{"formula": "Zn3SeTe2", "sg": "Cc, no. 9", "xc": "PET-OMat-S (machine-learned potential)", "polycrystalline shear modulus in the Voigt-Reuss-Hill approximation [GPa]": 22.25, "VRH-averaged elastic modulus E [GPa]": 57.61, "Poisson's ratio (Hill)": 0.294, "longitudinal acoustic velocity (polycrystalline average) [km s⁻¹]": 3.782, "transverse sound velocity vt of the polycrystalline aggregate [km s⁻¹]": 2.041, "Debye temperature from elastic constants [K]": 224.8}
{"formula": "LaY2Fe4Ni5", "sg": "C2", "xc": "MACE-MPA-0 (machine-learned potential)", "polycrystalline shear modulus in the Voigt-Reuss-Hill approximation [GPa]": 46.39, "VRH-averaged elastic modulus E [GPa]": 121.6, "maximum phonon frequency at Γ (simulation cell) [cm-1]": 241.0, "ΔE_mix vs. R-3m LaY2Ni9 and R-3m LaY2Fe9 [meV atom⁻¹]": 36.07, "Poisson's ratio (Hill)": 0.310, "longitudinal acoustic velocity (polycrystalline average) [km s⁻¹]": 4.745}
{"formula": "Ni3AlZn2Ga", "sg": "C2/m", "xc": "MACE-MPA-0 (machine-learned potential)", "polycrystalline shear modulus in the Voigt-Reuss-Hill approximation [GPa]": 49.23, "VRH-averaged elastic modulus E [GPa]": 130.7, "maximum phonon frequency at Γ (simulation cell) [cm-1]": 322.5, "ΔE_mix vs. R-3m Ni3Zn3Ga and R-3m Ni3Al3Ga [meV atom⁻¹]": -2.058, "Poisson's ratio (Hill)": 0.327, "longitudinal acoustic velocity (polycrystalline average) [km s⁻¹]": 5.196}
{"formula": "Zr3CoGe2", "sg": "Pnma", "xc": "PET-OMat-S (machine-learned potential)", "polycrystalline shear modulus in the Voigt-Reuss-Hill approximation [GPa]": 41.97, "VRH-averaged elastic modulus E [GPa]": 113.3, "Poisson's ratio (Hill)": 0.350, "longitudinal acoustic velocity (polycrystalline average) [km s⁻¹]": 5.038, "transverse sound velocity vt of the polycrystalline aggregate [km s⁻¹]": 2.421, "Debye temperature from elastic constants [K]": 306.6}
{"formula": "ZrGeO4", "sg": "P4/nbm, no. 125", "xc": "HSE", "polycrystalline shear modulus in the Voigt-Reuss-Hill approximation [GPa]": 89.81, "VRH-averaged elastic modulus E [GPa]": 239.9, "Poisson's ratio (Hill)": 0.335, "longitudinal acoustic velocity (polycrystalline average) [km s⁻¹]": 7.675, "transverse sound velocity vt of the polycrystalline aggregate [km s⁻¹]": 3.819, "Debye temperature from elastic constants [K]": 587.5}
{"formula": "TiWSi4", "sg": "C2/m, no. 12", "xc": "PET-OMat-S (machine-learned potential)", "polycrystalline shear modulus in the Voigt-Reuss-Hill approximation [GPa]": 41.71, "VRH-averaged elastic modulus E [GPa]": 113.1, "Poisson's ratio (Hill)": 0.355, "longitudinal acoustic velocity (polycrystalline average) [km s⁻¹]": 5.297, "transverse sound velocity vt of the polycrystalline aggregate [km s⁻¹]": 2.508, "Debye temperature from elastic constants [K]": 345.7}
{"formula": "LiCuIn4AsPS4", "sg": "Pmn21", "xc": "PET-OMat-S (machine-learned potential)", "polycrystalline shear modulus in the Voigt-Reuss-Hill approximation [GPa]": 23.34, "VRH-averaged elastic modulus E [GPa]": 60.55, "maximum phonon frequency at Γ (simulation cell) [cm-1]": 382.5, "ΔE_mix vs. Pmn21 LiCuIn4As2S4 and Pmn21 LiCuIn4P2S4 [meV atom⁻¹]": 2.307, "Poisson's ratio (Hill)": 0.297, "longitudinal acoustic velocity (polycrystalline average) [km s⁻¹]": 4.301}
{"formula": "Y6GeTe3Se2", "sg": "C2/m, no. 12", "xc": "SevenNet-0 (machine-learned potential)", "polycrystalline shear modulus in the Voigt-Reuss-Hill approximation [GPa]": 20.71, "VRH-averaged elastic modulus E [GPa]": 56.24, "Poisson's ratio (Hill)": 0.357, "longitudinal acoustic velocity (polycrystalline average) [km s⁻¹]": 3.983, "transverse sound velocity vt of the polycrystalline aggregate [km s⁻¹]": 1.876, "Debye temperature from elastic constants [K]": 209.6}
{"formula": "CdHgZn2Te3Se", "sg": "Pm, no. 6", "xc": "PET-MAD-S 1.6 (machine-learned potential)", "polycrystalline shear modulus in the Voigt-Reuss-Hill approximation [GPa]": 17.60, "VRH-averaged elastic modulus E [GPa]": 46.65, "maximum phonon frequency at Γ (simulation cell) [cm-1]": 196.8, "ΔE_mix vs. Pm CdHgZn2Te4 and Pm CdHgZn2Se4 [meV atom⁻¹]": -4.485, "Poisson's ratio (Hill)": 0.325, "longitudinal acoustic velocity (polycrystalline average) [km s⁻¹]": 3.309}
{"formula": "Zr4GaCo", "sg": "I422, no. 97", "xc": "MACE-MPA-0 (machine-learned potential)", "polycrystalline shear modulus in the Voigt-Reuss-Hill approximation [GPa]": 26.07, "VRH-averaged elastic modulus E [GPa]": 72.13, "Poisson's ratio (Hill)": 0.384, "longitudinal acoustic velocity (polycrystalline average) [km s⁻¹]": 4.426, "transverse sound velocity vt of the polycrystalline aggregate [km s⁻¹]": 1.924, "Debye temperature from elastic constants [K]": 240.8}
{"formula": "Pt3Cu4Al", "sg": "R3m, no. 160", "xc": "PET-OMAD-S (machine-learned potential)", "polycrystalline shear modulus in the Voigt-Reuss-Hill approximation [GPa]": 64.61, "VRH-averaged elastic modulus E [GPa]": 173.3, "elastic stiffness constant C11 [GPa]": 298.8, "elastic stiffness constant C12 [GPa]": 137.7, "elastic stiffness constant C13 [GPa]": 118.8, "elastic stiffness constant C33 [GPa]": 290.8}
{"formula": "Li3MnO4", "sg": "Pmn21, no. 31", "xc": "SevenNet-l3i5 (machine-learned potential)", "polycrystalline shear modulus in the Voigt-Reuss-Hill approximation [GPa]": 27.52, "VRH-averaged elastic modulus E [GPa]": 72.08, "Poisson's ratio (Hill)": 0.309}
{"formula": "Cd3ZnSTe2Se", "sg": "Pm, no. 6", "xc": "Stillinger-Weber (force field)", "polycrystalline shear modulus in the Voigt-Reuss-Hill approximation [GPa]": 24.33, "VRH-averaged elastic modulus E [GPa]": 63.12, "maximum phonon frequency at Γ (simulation cell) [cm-1]": 383.1, "ΔE_mix vs. Amm2 Cd3ZnSTe3 and Amm2 Cd3ZnSSe3 [meV atom⁻¹]": 23.11, "Poisson's ratio (Hill)": 0.297, "longitudinal acoustic velocity (polycrystalline average) [km s⁻¹]": 3.870}
{"formula": "SnC5Si2", "sg": "I-4, no. 82", "xc": "SevenNet-0 (machine-learned potential)", "polycrystalline shear modulus in the Voigt-Reuss-Hill approximation [GPa]": 130.6, "VRH-averaged elastic modulus E [GPa]": 332.6, "elastic stiffness constant C11 [GPa]": 345.1, "elastic stiffness constant C12 [GPa]": 184.1, "elastic stiffness constant C13 [GPa]": 193.7, "elastic stiffness constant C33 [GPa]": 368.6}
{"formula": "Si5Ge3SnC", "sg": "Cm, no. 8", "xc": "PET-OMAD-S (machine-learned potential)", "polycrystalline shear modulus in the Voigt-Reuss-Hill approximation [GPa]": 47.26, "VRH-averaged elastic modulus E [GPa]": 119.7, "maximum phonon frequency at Γ (simulation cell) [cm-1]": 702.2, "ΔE_mix vs. Cm Si5Ge3Sn2 and Cm Si5Ge3C2 [meV atom⁻¹]": 82.61, "Poisson's ratio (Hill)": 0.266, "Vickers hardness HV from an empirical formula [GPa]": 7.136}
{"formula": "Ca2RuIrO6", "sg": "C2/m, no. 12", "xc": "MACE-MPA-0 (machine-learned potential)", "polycrystalline shear modulus in the Voigt-Reuss-Hill approximation [GPa]": 64.09, "VRH-averaged elastic modulus E [GPa]": 168.4, "maximum phonon frequency at Γ (simulation cell) [cm-1]": 565.9, "Poisson's ratio (Hill)": 0.314, "longitudinal acoustic velocity (polycrystalline average) [km s⁻¹]": 5.925, "transverse sound velocity vt of the polycrystalline aggregate [km s⁻¹]": 3.085}
{"formula": "UPtGa", "sg": "P-62m, no. 189", "xc": "MACE-MPA-0 (machine-learned potential)", "polycrystalline shear modulus in the Voigt-Reuss-Hill approximation [GPa]": 44.88, "VRH-averaged elastic modulus E [GPa]": 121.2, "elastic stiffness constant C11 [GPa]": 176.1, "elastic stiffness constant C12 [GPa]": 87.60, "elastic stiffness constant C13 [GPa]": 127.9, "elastic stiffness constant C33 [GPa]": 203.0}
{"formula": "β-WSi2", "xc": "r²SCAN", "polycrystalline shear modulus in the Voigt-Reuss-Hill approximation [GPa]": 165.1, "VRH-averaged elastic modulus E [GPa]": 402.1, "elastic stiffness constant C11 [GPa]": 464.2, "elastic stiffness constant C12 [GPa]": 82.65, "elastic stiffness constant C13 [GPa]": 150.4, "elastic stiffness constant C33 [GPa]": 446.1, "measured": "WSi2 (I4/mmm): shear modulus 204 GPa, Young's modulus 468 GPa"}
{"formula": "Mn5FeCo4", "sg": "P4/mmm, no. 123", "xc": "PET-OMat-S (machine-learned potential)", "polycrystalline shear modulus in the Voigt-Reuss-Hill approximation [GPa]": 96.20, "VRH-averaged elastic modulus E [GPa]": 242.3, "elastic stiffness constant C11 [GPa]": 262.1, "elastic stiffness constant C12 [GPa]": 121.8, "elastic stiffness constant C13 [GPa]": 120.6, "elastic stiffness constant C33 [GPa]": 259.1}
{"formula": "ScAgS2", "sg": "P3m1", "xc": "HSE", "polycrystalline shear modulus in the Voigt-Reuss-Hill approximation [GPa]": 23.48, "VRH-averaged elastic modulus E [GPa]": 63.43, "elastic stiffness constant C11 [GPa]": 112.7, "elastic stiffness constant C12 [GPa]": 44.49, "elastic stiffness constant C13 [GPa]": 51.15, "elastic stiffness constant C33 [GPa]": 119.9}
{"formula": "FrRbK2Br3Cl", "sg": "Pm", "xc": "PET-MAD-S 1.6 (machine-learned potential)", "polycrystalline shear modulus in the Voigt-Reuss-Hill approximation [GPa]": 7.42, "VRH-averaged elastic modulus E [GPa]": 18.76, "maximum phonon frequency at Γ (simulation cell) [cm-1]": 128.0, "ΔE_mix vs. P2/m FrRbK2Cl4 and P2/m FrRbK2Br4 [meV atom⁻¹]": 0.711, "Poisson's ratio (Hill)": 0.264, "longitudinal acoustic velocity (polycrystalline average) [km s⁻¹]": 2.603}
{"formula": "Co4Fe3Ni", "sg": "P-6m2, no. 187", "xc": "MEAM (force field)", "polycrystalline shear modulus in the Voigt-Reuss-Hill approximation [GPa]": 76.03, "VRH-averaged elastic modulus E [GPa]": 203.3, "elastic stiffness constant C11 [GPa]": 292.2, "elastic stiffness constant C12 [GPa]": 159.3, "elastic stiffness constant C13 [GPa]": 150.0, "elastic stiffness constant C33 [GPa]": 379.4}
{"formula": "Mg3Hf2", "sg": "R-3m, no. 166", "xc": "PET-MAD-S 1.6 (machine-learned potential)", "polycrystalline shear modulus in the Voigt-Reuss-Hill approximation [GPa]": 20.55, "VRH-averaged elastic modulus E [GPa]": 54.72, "elastic stiffness constant C11 [GPa]": 104.5, "elastic stiffness constant C12 [GPa]": 37.36, "elastic stiffness constant C13 [GPa]": 21.84, "elastic stiffness constant C33 [GPa]": 114.9}
{"formula": "Cu3AgGe4P4S4", "sg": "R3m, no. 160", "xc": "PET-MAD-S 1.6 (machine-learned potential)", "polycrystalline shear modulus in the Voigt-Reuss-Hill approximation [GPa]": 32.28, "VRH-averaged elastic modulus E [GPa]": 84.59, "elastic stiffness constant C11 [GPa]": 115.7, "elastic stiffness constant C12 [GPa]": 49.02, "elastic stiffness constant C13 [GPa]": 49.02, "elastic stiffness constant C33 [GPa]": 147.5}
{"formula": "Ce4B3C5", "sg": "Pmm2", "xc": "SevenNet-0 (machine-learned potential)", "polycrystalline shear modulus in the Voigt-Reuss-Hill approximation [GPa]": 55.40, "VRH-averaged elastic modulus E [GPa]": 145.5, "maximum phonon frequency at Γ (simulation cell) [cm-1]": 1072, "Poisson's ratio (Hill)": 0.313, "longitudinal acoustic velocity (polycrystalline average) [km s⁻¹]": 5.434, "transverse sound velocity vt of the polycrystalline aggregate [km s⁻¹]": 2.836}
{"formula": "FePd3", "sg": "I4/mmm, no. 139", "xc": "PET-OMat-S (machine-learned potential)", "polycrystalline shear modulus in the Voigt-Reuss-Hill approximation [GPa]": 57.87, "VRH-averaged elastic modulus E [GPa]": 152.3, "elastic stiffness constant C11 [GPa]": 173.1, "elastic stiffness constant C12 [GPa]": 122.7, "elastic stiffness constant C13 [GPa]": 115.8, "elastic stiffness constant C33 [GPa]": 188.9}
{"formula": "CsCaHClF", "sg": "Pmmm, no. 47", "xc": "DFT-LDA", "polycrystalline shear modulus in the Voigt-Reuss-Hill approximation [GPa]": 21.03, "VRH-averaged elastic modulus E [GPa]": 53.19, "Poisson's ratio (Hill)": 0.265, "longitudinal acoustic velocity (polycrystalline average) [km s⁻¹]": 4.390, "transverse sound velocity vt of the polycrystalline aggregate [km s⁻¹]": 2.483, "Debye temperature from elastic constants [K]": 292.3}
{"formula": "MoAlSb", "sg": "I4mm, no. 107", "xc": "SevenNet-0 (machine-learned potential)", "polycrystalline shear modulus in the Voigt-Reuss-Hill approximation [GPa]": 18.32, "VRH-averaged elastic modulus E [GPa]": 52.32, "elastic stiffness constant C11 [GPa]": 162.9, "elastic stiffness constant C12 [GPa]": 118.8, "elastic stiffness constant C13 [GPa]": 90.99, "elastic stiffness constant C33 [GPa]": 162.4}
{"formula": "CsLuTe2", "sg": "P63/mmc, no. 194", "xc": "PET-OMat-S (machine-learned potential)", "polycrystalline shear modulus in the Voigt-Reuss-Hill approximation [GPa]": 15.94, "VRH-averaged elastic modulus E [GPa]": 40.01, "elastic stiffness constant C11 [GPa]": 46.81, "elastic stiffness constant C12 [GPa]": 16.74, "elastic stiffness constant C13 [GPa]": 16.69, "elastic stiffness constant C33 [GPa]": 51.32}
{"formula": "CrFePd5Pt", "sg": "Amm2, no. 38", "xc": "MACE-MPA-0 (machine-learned potential)", "polycrystalline shear modulus in the Voigt-Reuss-Hill approximation [GPa]": 79.38, "VRH-averaged elastic modulus E [GPa]": 206.9, "maximum phonon frequency at Γ (simulation cell) [cm-1]": 206.9, "ΔE_mix vs. P4/mmm CrFePt6 and P4/mmm CrFePd6 [meV atom⁻¹]": -9.038, "Poisson's ratio (Hill)": 0.303, "longitudinal acoustic velocity (polycrystalline average) [km s⁻¹]": 4.929}
{"formula": "AgCuZnGeTe4", "sg": "I-4, no. 82", "xc": "PET-OMAD-S (machine-learned potential)", "polycrystalline shear modulus in the Voigt-Reuss-Hill approximation [GPa]": 17.79, "VRH-averaged elastic modulus E [GPa]": 47.73, "elastic stiffness constant C11 [GPa]": 65.61, "elastic stiffness constant C12 [GPa]": 41.95, "elastic stiffness constant C13 [GPa]": 42.77, "elastic stiffness constant C33 [GPa]": 64.77}
{"formula": "CoNiB2", "sg": "Pmc21, no. 26", "xc": "PET-OMat-S (machine-learned potential)", "polycrystalline shear modulus in the Voigt-Reuss-Hill approximation [GPa]": 119.2, "VRH-averaged elastic modulus E [GPa]": 312.8, "maximum phonon frequency at Γ (simulation cell) [cm-1]": 721.7, "ΔE_mix vs. Pnma CoB and Pnma NiB [meV atom⁻¹]": -3.013, "Poisson's ratio (Hill)": 0.313, "longitudinal acoustic velocity (polycrystalline average) [km s⁻¹]": 7.722}